Simulation summary

HfO2(-111) (monoclinic, hydroxylated, 2.3 terminal OH nm⁻² + 2.3 bridging OH nm⁻²), O atom (in C6H18HfN3O3; bonded to H and O; donating an H bond to O) of the adsorbed product of the step O-Hf(NMe2)3* + O3 → O-Hf(NMe2)2(NMeCH2-OOOH)* (earlier: Hf(NMe2)4 binds at O-H and loses NMe2 as HNMe2), surface coverage 0.76 nm⁻²
functional: r2SCAN ΔSCF on r2SCAN+rVV10 geometries
remark: its lab check passed, but had no case like this; the product may have lower forms; less sure, as electrons probably drifted into a level that the hole pulls down
core-level O 1s binding energy (from the vacuum level of the adsorbate-free surface, calibrated to one measured line): 538.52 eV
core-level O 1s binding-energy shift (relative to the substrate's own line): 3.32 eV
final-state (screening) part of the O 1s shift (relative to the substrate's own line): 0.94 eV

pristine bixbyite-type Y2O3(111), O atom (in ClMoO2; bonded to Mo, and to Y of the surface) of reacted MoO2Cl2 (split into ClMoO2 (on O and Y) and Cl (on Y)), surface coverage 0.52 nm⁻²
functional: HSE06 ΔSCF on r2SCAN+rVV10 geometries
remark: its lab check passed, but had no case like this; other products may be lower; less sure, as electrons probably drifted into a level that the hole pulls down
core-level O 1s binding energy (from the vacuum level of the adsorbate-free surface, calibrated to one measured line): 534.96 eV
core-level O 1s binding-energy shift (relative to the substrate's own line): 1.21 eV

GaAs(110) with coadsorbed OH and H, one on each first-layer Ga and As atom, respectively, surface O atom (bonded to H and Ga, and to Hf of the adsorbate; level with the adsorbate-free surface's top heavy atom) beside the adsorbed product of the step O-H* + HfCl4 → O-HfCl3* + HCl, surface coverage 0.74 nm⁻²
functional: HSE06 ΔSCF on r2SCAN+rVV10 geometries
remark: its lab check passed, but had no case like this; the surface is metastable, as it has a lower form; the product may have lower forms
core-level O 1s binding energy (from the vacuum level of the adsorbate-free surface, calibrated to one measured line): 536.74 eV

surface-hydroxylated (0001) α-Al2O3 (areal density of bridging OH = 15.3 nm⁻²), surface O atom (bonded to 2 Al, and to Hf of the adsorbate; 0.1 Å below the adsorbate-free surface's top heavy atom; one of 2 alike) beside the adsorbed product of the step O-H* + O-HfCl3* → (O)2HfCl2* + HCl (earlier: HfCl4 binds at O-H and loses Cl as HCl), surface coverage 0.73 nm⁻²
functional: PBEsol ΔSCF on r2SCAN+rVV10 geometries
remark: its lab check passed, but had no case like this; the product may have lower forms
core-level O 1s binding energy (from the vacuum level of the adsorbate-free surface, calibrated to one measured line): 534.30 eV
core-level O 1s binding-energy shift (relative to the substrate's own line): -0.04 eV

α-cristobalite SiO2(101) with 4.9 single silanols per nm², O atom (bonded to C and Sn; accepting an H bond from O; one of 4 alike) of intact adsorbed Sn(OMe)4, coverage 0.61 per nm²
functional: HSE06 ΔSCF on r2SCAN+rVV10 geometries
remark: its lab check passed, but had no case like this
core-level O 1s binding energy (from the vacuum level of the adsorbate-free surface, calibrated to one measured line): 536.91 eV
core-level O 1s binding-energy shift (relative to the substrate's own line): -1.04 eV

model structure 2 for the SiO2-on-Si(001) system, mean line of the regular O atoms inside the amorphous SiO2 in a stack
functional: r2SCAN ΔSCF on HSE06 geometries
remark: one small model of the interface
core-level O 1s binding energy (from the valence band maximum of Si, calibrated to one measured line): 532.57 eV

TiN(111), with a full layer of O in the places of the next N, and H on one O in three, surface O atom (bonded to 3 Ti; accepting an H bond from N; 0.1 Å below the adsorbate-free surface's top heavy atom) beside intact adsorbed NMe3, coverage 1.08 per nm²
functional: r2SCAN ΔSCF on r2SCAN+rVV10 geometries
remark: its lab check passed, but had no case like this; an idealized termination; the hole is probably overscreened in this small cell
core-level O 1s binding energy (from the Fermi level, calibrated to one measured line): 530.72 eV

monoclinic HfO2(010) sandwiched between Mo(110) electrodes with 5.6 additional O atoms/nm², mean line of the regular O atoms 3 to 5.5 Å from the metal in the monoclinic HfO2(010) in a stack
functional: PBEsol ΔSCF on r2SCAN geometries
remark: one small model of the interface; the oxide's binding energies are probably too high
core-level O 1s binding energy (from the Fermi level, calibrated to one measured line): 531.17 eV

W(110)/a-HfO2/W(110) (+6.2 O/nm²), O atom (bonded to 3 W at 2.09 to 2.15 Å and 1 Hf at 2.25 Å; 1.4 Å outside the electrode's outer plane) in a stack
functional: LAK ΔSCF on r2SCAN geometries
remark: atoms' shifts narrowly missed their lab check; one small model of the interface; the stack has a lower, rebuilt form; the oxide's binding energies are probably too high
core-level O 1s binding energy (from the Fermi level, calibrated to one measured line): 531.13 eV

pristine Ru(0001), O atom (bonded to C, and to 2 Ru of the surface) of intact adsorbed benzaldehyde, surface coverage 0.99 nm⁻²
functional: r2SCAN ΔSCF on r2SCAN+rVV10 geometries
remark: its lab check passed, but had no case like this
core-level O 1s binding energy (from the Fermi level, calibrated to one measured line): 530.50 eV

Si0.5Ge0.5(100), with OH on each dimer's Si and H on its Ge, on alternate sides of the row, O atom (in C5H8O2; bonded to H and C; donating an H bond to O) of reacted acetylacetone (enol) (inserted into a surface Ge-Si bond), coverage 0.82 per nm²
functional: r2SCAN ΔSCF on r2SCAN+rVV10 geometries
remark: one random arrangement of the alloy; other products may be lower
core-level O 1s binding energy (from the vacuum level of the adsorbate-free surface, calibrated to one measured line): 537.34 eV

hydroxylated monoclinic ZrO2(-111), with 4.5 bridging OH per nm², surface O atom (bonded to H and Zr; accepting an H bond from O; 0.8 Å above the adsorbate-free surface's top heavy atom) beside intact adsorbed EtOH, coverage 0.75 per nm²
functional: PBEsol ΔSCF on r2SCAN+rVV10 geometries
remark: its lab check passed, but had no case like this; a bond of the surface opens
core-level O 1s binding energy (from the vacuum level of the adsorbate-free surface, calibrated to one measured line): 535.89 eV
core-level O 1s binding-energy shift (relative to the substrate's own line): 1.06 eV